Simulation summary

r2SCAN+rVV10 predicts that a Si atom (bonded to N and 3 C) of intact adsorbed SiMe3(NMe2) on Co(0001) (clean surface) (areal coverage of 1.19 per square nanometer) has a bond length d(Si-N) of 1.81 Å, a smallest bonded Si–C distance of 1.86 Å, a longest Si–C bond of 1.88 Å and a height h above the top non-H atom of the adsorbate-free slab of 3.6 Å.
r2SCAN+rVV10 predicts that a Si atom (bonded to N and 3 C) of intact adsorbed SiMe3(NMe2) on W(110) (clean surface) (areal coverage of 0.88 per square nanometer) has a bond length d(Si-N) of 1.83 Å, a smallest bonded Si–C distance of 1.86 Å, a longest Si–C bond of 1.88 Å and a height h above the top non-H atom of the adsorbate-free slab of 3.5 Å.
r2SCAN+rVV10 gives a Si atom (bonded to N and 3 C) of intact adsorbed SiMe3(NMe2) on bare α-Al2O3(0001) (coverage 0.73 per nm²) a bond length d(Si-N) of 1.83 Å, a smallest bonded Si–C distance of 1.85 Å, a longest Si–C bond of 1.87 Å and a height h above the top non-H atom of the adsorbate-free slab of 3.3 Å.
r2SCAN+rVV10 predicts that a Si atom (bonded to N and 3 C) of intact adsorbed SiMe3(NMe2) on Ru(0001), with a quarter layer of O in hcp hollows (2×2) (coverage 0.99 per nm²) has a bond length d(Si-N) of 1.79 Å, a smallest bonded Si–C distance of 1.86 Å, a longest Si–C bond of 1.87 Å and a height h above the top non-H atom of the adsorbate-free slab of 2.6 Å.
DFT-r2SCAN gives interstitial Si in β-silicon nitride (Cs-symmetric defect, net charge -2) a minimum Si-N bond distance at the defect site of 2.204 Å and a net spin magnetic moment of 0 μ_B.
r2SCAN+rVV10 predicts that a Si atom (bonded to 2 N and 2 C) of intact adsorbed SiMe2(NMe2)2 on bare NiAl(110) (coverage 1.08 per nm²) has a bond length d(Si-N) of 1.80 Å, a smallest bonded Si–C distance of 1.85 Å, a longest Si–C bond of 1.87 Å and a height h above the top non-H atom of the adsorbate-free slab of 3.4 Å.
r2SCAN+rVV10 predicts that a Si atom (bonded to N and 3 C; one of 2 alike) of gaseous (bis(trimethylsilyl)amido)diethylindium (InEt2(hmds)) (isolated gas-phase molecule) has a bond length d(Si-N) of 1.71 Å, a smallest bonded Si–C distance of 1.88 Å and a longest Si–C bond of 1.89 Å.
r2SCAN+rVV10 predicts that a Si atom (in C3H10NSi; bonded to N and 3 C) of reacted SiMe3(NHSiMe3) (split into C3H9Si (on Si) and C3H10NSi (on Si)) on clean Si(100)-p(2×2) surface with asymmetric dimers (areal coverage of 0.85 per square nanometer) (remark: other products may be lower) has a bond length d(Si-N) of 1.75 Å, a bond length d(Si-C) of 1.87 Å and a height h above the top non-H atom of the adsorbate-free slab of 2.6 Å.
r2SCAN+rVV10 gives a Si atom (bonded to N and 3 C; one of 2 alike) of intact adsorbed SiMe3(NHSiMe3) on Ir(111)-(2×2) with 0.25 ML of O in fcc sites (areal coverage of 0.98 per square nanometer) a bond length d(Si-N) of 1.74 Å, a smallest bonded Si–C distance of 1.87 Å, a longest Si–C bond of 1.88 Å and a height h above the top non-H atom of the adsorbate-free slab of 3.0 Å.
r2SCAN+rVV10 predicts that a Si atom (in C4H12NSi; bonded to N and 2 C, and to O of the surface) of the adsorbed product of the step O-H* + SiMe2(NMe2)2 → O-SiMe2(NMe2)* + HNMe2 on amorphous SiO2 surface with OH at an areal density of 4.1 nm⁻² (areal coverage of 0.69 per square nanometer) (remark: one small patch, and a learned potential made the glass; the surface is metastable, as it has a lower form; the product may have lower forms) has a bond length d(Si-N) of 1.77 Å, a bond length d(Si-C) of 1.85 Å, an adsorbate–substrate bond distance d(Si–O) of 1.64 Å and a height h above the top non-H atom of the adsorbate-free slab of 0.9 Å.
HSE06 at r2SCAN's lattice gives Li on Ga's site next to Si on Ga's site in wurtzite GaN in P63mc (charge -1, Cs symmetry) (remark: further local modes may be missing) a minimum Si-N bond distance at the defect site of 1.722 Å.
RPBE at r2SCAN's lattice gives Si on B's site next to a vacancy of B in BN in F-43m (charge -1, Cs symmetry) a minimum Si-N bond distance at the defect site of 1.621 Å.